Calculations on Ru2LuSi2 (I4/mmm, No. 139) with r²SCAN yield a near-Fermi-level density of states (DOS, window half-width ≈ 0.4 eV) of 0.449 states/eV per atom.

With GGA-PBE, we obtain for a neutral missing hafnium atom in hafnium ditelluride (HfTe2) (P-3m1, No. 164) (simulation box of 27 atoms) a near-Fermi-level density of states (DOS, window half-width ≈ 0.4 eV) of 0.376 states/eV per atom.

Calculations on gallium at the cobalt position in PdCo2 (P-3m1, No. 164) (12.5% gallium-substituted, -1% equibiaxial strain in (0001) ∥ cubic {111}) with GGA-PBEsol yield a near-Fermi-level density of states (DOS, window half-width ≈ 0.4 eV) of 1.093 states/eV per atom, an electron spin polarization in an energy window around EF of -57.55 %, a total spin moment ms of the cell of 11.82 μ_B and a maximum atom-resolved spin moment of 1.666 μ_B.

Calculations on NbTiSi4 (C2, No. 5) with GGA-PBE yield a near-Fermi-level density of states (DOS, window half-width ≈ 0.4 eV) of 0.394 states/eV per atom.

With GFN1-xTB (tight binding), we obtain for GeSi3C3Sn (P3m1, No. 156) a near-Fermi-level density of states (DOS, window half-width ≈ 0.4 eV) of 0.090 states/eV per atom.

Calculations on Zn4Pt4In3Mg (Pmm2, No. 25) with GGA-PBEsol yield a near-Fermi-level density of states (DOS, window half-width ≈ 0.4 eV) of 0.287 states/eV per atom.

With r²SCAN, we obtain for C substituting for N (site 1 of 3) in Hf3ZrN4 (Pmmm) (12.5% C) a near-Fermi-level density of states (DOS, window half-width ≈ 0.4 eV) of 0.284 states/eV per atom.

With GGA-PBE, we obtain for the (11-20) face of cobalt(II) selenide (CoSe) (P6_3/mmc, No. 194) (slab thickness = 3.5 Å) a near-Fermi-level density of states (DOS, window half-width ≈ 0.4 eV) of 0.761 states/eV per atom.

With GGA-PBEsol, we obtain for a nanosheet of Sn3CuO4 a near-Fermi-level density of states (DOS, window half-width ≈ 0.4 eV) of 0.249 states/eV per atom.

With GGA-PBE, we obtain for a neutral interstitial copper atom in α-tin (Fd-3m, No. 227) (simulation box of 32 atoms) a near-Fermi-level density of states (DOS, window half-width ≈ 0.4 eV) of 0.157 states/eV per atom.

Calculations on bismuth at the selenium position (next to 3 Ta) in WTaSe4 (P-6m2, No. 187) (x_Bi = 25%) with r²SCAN yield a near-Fermi-level density of states (DOS, window half-width ≈ 0.4 eV) of 0.209 states/eV per atom.

With PBE+D3(BJ), we obtain for WNbS2Se2 (P-6m2) (remark: doubtful) a near-Fermi-level density of states (DOS, window half-width ≈ 0.4 eV) of 0.391 states/eV per atom.

With r²SCAN, we obtain for Ga2InScSe6 (P-3m1, No. 164) a near-Fermi-level density of states (DOS, window half-width ≈ 0.4 eV) of 0.311 states/eV per atom.

With revPBE, we obtain for ditantalum silicide (Ta2Si) (I4/mcm, No. 140) a near-Fermi-level density of states (DOS, window half-width ≈ 0.4 eV) of 0.593 states/eV per atom.

With LDA, we obtain for TaNbN2 (Imm2) a near-Fermi-level density of states (DOS, window half-width ≈ 0.4 eV) of 0.098 states/eV per atom.

With r²SCAN, we obtain for antimony at the molybdenum position in MoTiN2 (P-6m2, No. 187) (x_Sb = 11.1%) a near-Fermi-level density of states (DOS, window half-width ≈ 0.4 eV) of 0.320 states/eV per atom.

Calculations on copper at the cobalt position in cobalt triphosphide skutterudite (sublattice concentration 1/8) with revPBE yield a near-Fermi-level density of states (DOS, window half-width ≈ 0.4 eV) of 0.200 states/eV per atom.

Calculations on MnFeCo3Ni3 (P4mm) with GGA-PBEsol yield a near-Fermi-level density of states (DOS, window half-width ≈ 0.4 eV) of 1.191 states/eV per atom, an electron spin polarization in an energy window around EF of -5.17 % and a maximum atom-resolved spin moment of 2.641 μ_B.

Calculations on a neutral interstitial nitrogen atom in ordered W0.5Mo0.5Ru3 (P-6m2, No. 187) (simulation box of 24 atoms) with r²SCAN yield a near-Fermi-level density of states (DOS, window half-width ≈ 0.4 eV) of 0.724 states/eV per atom.

Calculations on HfTiVN3 (P3m1) with GGA-PBEsol yield a near-Fermi-level density of states (DOS, window half-width ≈ 0.4 eV) of 0.512 states/eV per atom.

With LAK, we obtain for a neutral missing tin atom in Sn3Ba (P6_3/mmc, No. 194) (simulation box of 24 atoms) a near-Fermi-level density of states (DOS, window half-width ≈ 0.4 eV) of 0.389 states/eV per atom.

With GGA-PBE, we obtain for Pb3K2P (R-3m, No. 166) (remark: doubtful) a near-Fermi-level density of states (DOS, window half-width ≈ 0.4 eV) of 0.433 states/eV per atom.

With BLYP, we obtain for W substituting for Zr in alpha-ZrSi (Pnma) (6.25% W) a near-Fermi-level density of states (DOS, window half-width ≈ 0.4 eV) of 0.340 states/eV per atom.

With r²SCAN+D3(BJ), we obtain for tantalum at the zirconium position (site 1 of 2) in Zr2HfS2Se2Te2 (C2, No. 5) (sublattice concentration 1/6) a near-Fermi-level density of states (DOS, window half-width ≈ 0.4 eV) of 0.250 states/eV per atom.